compound	symmetry	system	method	remark	result
amorphous mixed oxide of indium, gallium and zinc in the atomic proportions 3:2:1	-	In atom (bonded to 5 O; to 6 O without the defect; 2.14 Å from the defect) at an O vacancy (charge 0; the missing O was bonded to 3 In and 1 Ga; nearest metals In at 1.9 Å, In at 2.1 Å, In at 2.4 Å, Ga at 2.4 Å and Ga at 3.7 Å)	HSE06 on r2SCAN geometries	such values missed their lab check, which had only other elements; a learned potential made the glass; it may ionize in a larger cell	nuclear quadrupole interaction constant C_Q(¹¹⁵In) 234 MHz
dissociation of adsorbed HCOOH into adsorbed COOH and H on O-precovered Ru(10-15) (8.9 O atoms per nm²)	-	in-plane cell area 1.35 nm²	harmonic transition-state theory on r2SCAN+rVV10//rev-vdW-DF2	the same calculation in rev-vdW-DF2 missed its lab check on clean surfaces' barriers; the layer rearranges into a higher form than its reference, and a lower one may exist; the search may have missed a lower arrangement of the layer	decadic logarithm of the forward rate coefficient in s⁻¹ at 200 °C 1.9; decadic logarithm of the forward rate coefficient in s⁻¹ at 300 °C 3.8; decadic logarithm of the forward rate coefficient in s⁻¹ at 400 °C 5.0; base-10 logarithm of the per-site reverse rate constant in s⁻¹ at 300 °C and unit coverages 5.8
amorphous mixed oxide of indium, gallium and zinc in the atomic proportions 1:2:1	-	99 O atoms, pristine, quenched model 8	HSE06 on r2SCAN geometries	such values missed their lab check; a learned potential made the glass	overall mean magnitude of the ¹⁷O NMR quadrupolar coupling C_Q 4.10 MHz; site-averaged magnitude of the ¹⁷O NMR quadrupolar coupling C_Q (55 sites with 3 metal atoms in the first coordination shell) 5.27 MHz; site-averaged magnitude of the ¹⁷O NMR quadrupolar coupling C_Q (43 sites with 4 metal atoms in the first coordination shell) 2.58 MHz
N-site-doped AlN (P63mc, [Bi]/([Bi]+[N]) = 2.78%, N_Bi = 1.3×10²¹ cm⁻³)	-	neutral dopants in a periodic supercell, undoped r2SCAN lattice parameters, without SOC	HSE06 on r2SCAN geometries	not checked against measurements	calculated mean energy of the second-lowest Bi p level in the gap (above the valence band edge) 2.39 eV; calculated bottom of the second-lowest Bi p level in the gap (above the valence band edge) 2.32 eV; calculated top of the second-lowest Bi p level in the gap (above the valence band edge) 2.50 eV; filling of the second-lowest Bi p level in the gap 100 %; share on Bi of the second-lowest Bi p level in the gap 45 %
4H-carborundum	P6₃mc	B–Be defect pair (BC–BeSi), energetically preferred configuration in each charge state	DD-r2SCAN	the pair may not be bound; not checked against measurements	minimum principal component of the elastic dipole tensor, charge state -3, Fermi level at the valence band maximum (positive for expansion) 3.4 eV; intermediate principal value of the elastic dipole tensor (positive = expansive) for charge state -3, Fermi level at the VBM 3.7 eV; largest principal value of the elastic dipole tensor in charge state -3 with the Fermi level at the VBM (positive for lattice expansion) 15.4 eV
clean, 2×1-reconstructed (001) face of silicon	-	band of the antisymmetric stretch of H bonded to Ge and Si (one mode per cell) at the reacting site after the step Ge2H6(g) → Ge2H5* + H* (at the two atoms of one dimer (bare Si and bare Ge)), in-plane cell area of 2.4 nm²	rev-vdW-DF2	not checked against measurements; the product may have lower forms	infrared intensity per cell for polarization perpendicular to the surface 120 km/mol
bare W(100) surface	-	one impact of a neutral 25 eV He atom, incidence ⊥ surface, two top-layer W atoms 1.16 and 1.63 Å off the incident axis, slab T = 0 K, depth from the top host atom (+ below, − above)	r2SCAN molecular dynamics	one trajectory, not a mean	slab KE at t = 0.4 fs 0.00 eV; slab KE at t = 2.3 fs 0.00 eV; slab KE at t = 4.1 fs 0.00 eV; slab KE at t = 6 fs 0.00 eV; slab KE at t = 8 fs 0.01 eV; slab KE at t = 10.3 fs 0.14 eV
gaseous GeMe3(iPr)	-	name: isopropyltrimethylgermane	G0W0@ωB97X-D3(BJ)//ωB97X-D3(BJ)	-	ionisation energy of occupied level 7, counted from the highest, degenerate levels grouped 14.3 eV; ionisation energy of occupied level 8, counted from the highest, degenerate levels grouped 14.8 eV; ionisation energy of occupied level 9, counted from the highest, degenerate levels grouped 15.3 eV; ionisation energy of occupied level 10, counted from the highest, degenerate levels grouped 16.2 eV; ionisation energy of occupied level 11, counted from the highest, degenerate levels grouped 19.1 eV
step with initial state cyclo[CCCHCHCH]* and final state CCHCHCHC* on Ir (100)	-	-	rev-vdW-DF2	this method missed its lab check	activation energy from the adsorbed reactant 0.94 eV
N on O's site with added H near the interface of amorphous SiO2 on amorphous InGaZnO4	-	1.3 Å into the amorphous InGaZnO4 from interface 1	HSE06	one site in one model; shallow levels aren't counted; the passivant doesn't stay bonded at the defect; includes a wider rearrangement of the stack; a more oxidized form may be more stable	stable charge state at the a-InGaZnO₄ VBM 6 e; stable charge state at the CBM of amorphous InGaZnO₄ 0.00 e
H_i close to the Ge(001)–Al₂O₃ boundary	-	0.9 Å into the amorphous Al2O3 from interface 1, the upper (001) face of Ge against Al2O3, bonded to 1 O at charge +1, bonded to 1 O at charge -1	HSE06	one site in one model; the H stays a proton, with its electrons on the stack's own atoms	net spin polarization N↑ − N↓ in charge state 0 1 Bohr magnetons; d(H–O), shortest bond of the H atom, q = 0 1.046 Å; IAO charge on the hydrogen atom (q = 0) 0.38 e; largest atomic Hirshfeld spin population, on Ge, charge state 0 0.44 Bohr magnetons
hydroxylated α-cristobalite SiO₂(101) (single silanols, 4.9 OH/nm²)	-	band of the bend of OH bonded to Si (the lower in wavenumber of 2 such; one mode per cell) at the reacting site after the step O-HfCl3* + tBuOH → O-HfCl2(OtBu)* + HCl (earlier: HfCl4 binds at O-H and loses Cl as HCl), in-plane cell area of 1.6 nm²	PBEsol	such values missed their lab check in r2SCAN+rVV10; the product may have lower forms	harmonic vibrational wavenumber ν̃ 869 1/cm
silicon (space group Fd-3m) with a substitutional magnesium concentration of 1.5×10²¹ atoms/cm³ (3.12 at.%)	-	neutral dopants in a periodic supercell, undoped r2SCAN lattice parameters, without SOC	LAK on r2SCAN geometries	not checked against measurements; its carriers are neither clearly free nor bound; the valence band edge is ill-defined	ΔE on doping, lowest split VBM level (minority spin) -0.600 eV; lowest Ev sublevel spectral weight (minority spin) 35 %; ΔE_VBM (doped − undoped, 2nd-lowest sublevel, minority spin) 0.586 eV; minority-spin spectral weight carried by the second-lowest level arising from the splitting of the valence band maximum (VBM) 62 %
bare NiSi(010), in the setting Pnma, whose b is the shortest axis	-	B atom (bonded to 3 C, and to Si and Ni of the surface) of intact adsorbed BMe3, coverage 0.89 per nm²	r2SCAN ΔSCF on r2SCAN+rVV10 geometries	not checked against measurements; the thin slab distorts; the surface is metastable, as it has a lower form	core-level B 1s binding-energy shift (relative to B bonded to 3 C in gaseous BMe3, after adding the adsorbate-free surface's work function) -1.98 eV; initial-state part of the B 1s shift (relative to B bonded to 3 C in gaseous BMe3, after adding the adsorbate-free surface's work function) 1.77 eV; final-state (screening) part of the B 1s shift (relative to B bonded to 3 C in gaseous BMe3, after adding the adsorbate-free surface's work function) -3.75 eV
AlN (aluminium nitride)	P6₃mc	brittle cleavage along a (10-10) sheet of Sn solutes occupying Al lattice sites, wurtzite, 1.62 Sn atoms/nm² (1 per 4 primitive surface cells), charge-neutral supercell, cleaved across an interlayer spacing of 1.79 Å, both faces terminated by Al and N, Sn at the relaxed surface after cleavage	r2SCAN	may depend on the slab's thickness; may be a surface state	vacuum-referenced binding energy of the highest occupied state of the Sn-bearing face 5.41 eV
uncovered (110) surface of GeO₂ with the rutile structure	-	ordered monolayer of the phosphonic acid C12H27O3P (R-PO(OH)2 → RPO3H* + H*, R = dodecyl, H* on a surface anion), grafting density 4.2 molecules/nm², 3 per simulation cell	rev-vdW-DF2	sensitive to the slab's thickness; not every molecule is bonded to the surface; a proton has passed between the heads, so the equation gives their average form	number of gauche defects in the chains 0 per cell; average number of molecule–surface bonds 1.33 per molecule; mean O_ads–Ge_surf bond length 1.94 Å
gas-phase ligand exchange between BHCl₂ and SiH₄ to form BH₂Cl and SiH₃Cl	-	-	transition-state theory with Eckart tunneling on ωB97M-V//ωB97X-D3(BJ)	not checked against measurements	common logarithm of the limiting high-pressure reaction probability per collision at 100 °C -15.9; common logarithm of the limiting high-pressure reaction probability per collision at 200 °C -13.4; common logarithm of the limiting high-pressure reaction probability per collision at 300 °C -11.7; common logarithm of the limiting high-pressure reaction probability per collision at 400 °C -10.5
gas-phase ligand exchange between In(CH₃)₃ and BBr₃ to form In(CH₃)₂Br and BBr₂CH₃	-	-	ωB97M-V//ωB97X-D3(BJ)	not checked against measurements	ΔH_rxn at 298 K -131.4 kJ mol⁻¹; reaction free energy ΔG at 100 °C and 1 bar -131.9 kJ mol⁻¹; reaction free energy ΔG at 200 °C and 1 bar -131.8 kJ mol⁻¹; reaction free energy ΔG at 300 °C and 1 bar -131.7 kJ mol⁻¹; reaction free energy ΔG at 400 °C and 1 bar -131.5 kJ mol⁻¹
reaction Hdmap* → dmap* + H* on Al/Cu-terminated η2-CuAl(001) (axes b < c < a)	-	Hdmap: 1-dimethylamino-2-propanol, dmap: 1-dimethylamino-2-propoxide	optB88-vdW//rev-vdW-DF2	not checked against measurements	reaction energy with each species adsorbed separately -1.26 eV
monoclinic gallia	-	C–Sn defect pair (CO–SnGa), energetically preferred configuration in each charge state	HSE06	not checked against measurements	minimum principal component of the elastic dipole tensor, charge state -1, Fermi level at the valence band maximum (positive for expansion) 16.7 eV; intermediate principal value of the elastic dipole tensor (positive = expansive) for charge state -1, Fermi level at the VBM 18.8 eV; largest principal value of the elastic dipole tensor in charge state -1 with the Fermi level at the VBM (positive for lattice expansion) 19.9 eV
amorphous In-Ga-Zn oxide (In:Ga:Zn = 2:1:3)	-	O vacancy holding one H (charge -1; with two electrons trapped on metals)	r2SCAN	not checked against measurements; a learned potential made the glass; with the core hole its sign may differ; most sites may ionize in a larger cell; some sites aren't minima in HSE06; some sites include a lasting rearrangement of the glass; most sites are probably less stable than at charge +1	1σ dispersion of the initial-state O 1s binding energy shift among 25 sites, averaged per site over O within 4 Å of the defect, relative to the same atoms without the defect 0.07 eV
Ge (germanium)	Fd-3m	Ge-site As impurity at the 90-degree Shockley partial dislocation, Burgers vector 1/6⟨112⟩, line along ⟨110⟩, glide plane (111), core structure: glide set, with the single-period reconstruction, one defect per 16.1 Å of line	r2SCAN	not checked against measurements	charge transition level ε(0/-1) at the dislocation core, relative to the bulk VBM 0.06 eV
InGaZnO₄ in the R3m structure with 6.25% Br occupancy of the O positions (dopant density 3.1×10²¹ cm⁻³)	-	Ga and Zn in different layers, q = 0 dopant with periodic images, nearest neighbors 1 Ga and 3 Zn, r2SCAN lattice of the undoped host, site point group 3m, no SOC	TASK on r2SCAN geometries	not checked against measurements; the structure may be peculiar to so small a cell	spectral weight retained by the unfolded band at EF 56 %; projection of the band onto Br atoms at the Fermi surface 0.7 %; projected weight of the undoped band on the atom to be replaced, at the Fermi surface 2.4 %
Mo(acac)3(ads) → Mo(CH₃C(O)CC(CH₃)O)(acac)2(ads) + H(ads) on C₂H₅-precovered Mo(110) (3.4 C₂H₅/nm²)	-	1.75 nm² cell, acac: acetylacetonate	harmonic transition-state theory on RPBE//rev-vdW-DF2	may be too fast, as any rise to the separated fragments isn't counted	log10 of the unblocked reaction probability per gas-surface encounter at 300 °C (no blocking by the layer) -30.9
F diffusion along the coincidence interface of Ru(0001) with Si-terminated 3C-SiC(111)	-	periodic interface cell with 4:3 surface cells, 30° between the lattices, SiC strain 1.4% × 1.4%	r2SCAN	this method missed its lab check; an idealized interface	energy difference between substitutional F and the most stable state of F there 0.00 eV; ΔE(F_i) relative to the most stable F state there 0.93 eV
amorphous In-Ga oxide (In:Ga = 1:2)	-	Ga atom (bonded to 5 O; 3.97 Å from the defect) at interstitial H (charge -1; as H on metal; nearest metals Ga at 1.6 Å, In at 1.9 Å, Ga at 2.9 Å, Ga at 3.3 Å and In at 3.6 Å)	r2SCAN	such values missed their lab check; a learned potential made the glass; usually not the lowest form at this charge	quadrupole interaction constant C_Q of the ⁷¹Ga nucleus 12.8 MHz; electric field gradient asymmetry parameter 0.49
Al2O3 on GaN(0001)	-	N vacancy (charge +3; 0.9 Å into the GaN from the interface at the N face (000-1) of GaN; nearest its centre are Ga at 2.4 Å, Ga at 2.4 Å and Ga at 2.5 Å) in a stack	PBEsol on HSE06 geometries	atoms' shifts narrowly missed their lab check; one small model of the interface; the glass has partly ordered	defect-induced N 1s BE shift without final-state effects (mean of 3 atoms 3.2 Å from the defect center, lower signed value of the 2 site types there) 1.29 eV; defect-induced N 1s XPS binding energy shift in the initial-state approximation, averaged over the 4 atoms forming the higher-valued of 2 sets located 3.2 Å from the center of the defect 1.38 eV; initial-state ΔBE(N 1s) due to the defect (avg. of 2 atoms, 3.3 Å from defect center) 1.35 eV; defect-induced initial-state ΔEB(Ga 2p) for one atom at a distance of 3.3 Å from the defect center 1.21 eV
tetragonal strontium titanium oxide	-	substitutional Ir impurity at the Ti site (IrTi), charge +1, spin 1, about C1 symmetry, nucleus: O with 1 Ir at 1.88 Å, 1 Ti at 2.13 Å and 2 Sr at 2.68 to 2.69 Å, 1.88 Å from the atom with the most spin	HSE06	some of the distortion may be the host's own	PAW-sphere p spin population of the atom 0.213 electrons
a-In-Zn-O (cation ratio In:Zn = 5:1)	-	O atom (bonded to 2 In and 2 Zn; 2.86 Å from the defect) at an O vacancy (charge +2; the missing O was bonded to 3 In; nearest metals In at 2.2 Å, In at 2.4 Å, In at 2.7 Å, Zn at 2.9 Å and In at 3.4 Å)	HSE06 on r2SCAN geometries	such values missed their lab check; a learned potential made the glass	C_Q (e²qQ/h) of ¹⁷O -4.36 MHz
zinc-blende indium(III) phosphide	-	P–P defect pair (PIn–PIn), charge -1, spin 1/2, about C1 symmetry, nucleus: In with 4 P at 2.55 to 2.58 Å, 4.41 Å from the atom with the most spin	HSE06	this charge is never the stable one; the isotropic part lacks core polarization	indium-115 isotropic HFC constant 103 MHz; ¹¹⁵In anisotropic HF coupling A_aniso (A∥ = A_iso + 2A_aniso) 7.79 MHz
a-Ga-Zn-O (cation ratio Ga:Zn = 1:2)	-	O atom (bonded to 2 Ga and 1 Zn; 2.97 Å from the defect) at interstitial H (charge -1; as a hydroxyl; nearest metals Zn at 2.5 Å, Ga at 2.5 Å, Zn at 2.6 Å, Ga at 2.7 Å and Zn at 2.8 Å)	LAK on r2SCAN geometries	such values missed their lab check; a learned potential made the glass; it may ionize in a larger cell; metals trap two of the electrons, and in HSE06 such forms are almost never as stable as charge +1	C_Q (e²qQ/h) of ¹⁷O 5.44 MHz
amorphous mixed oxide of indium, gallium and zinc in the atomic proportions 2:1:1	-	O vacancy (charge +1)	r2SCAN	not checked against measurements; a learned potential made the glass; such forms are almost never the stable ones; some sites may ionize in a larger cell	standard deviation of the full EPR spectrum due to In, Ga and H hyperfine coupling, averaged over 25 sites 215.2 mT; standard deviation σ of the entire electron paramagnetic resonance spectrum due to indium, gallium and hydrogen hyperfine splittings, smallest of 25 sites 50.3 mT; highest root-mean-square width of the overall ESR hyperfine envelope from In, Ga and H nuclei among 25 sites 417.6 mT; SD (1σ) of the rms width of the whole EPR hyperfine pattern (In, Ga and H nuclei, 25 sites) 115.8 mT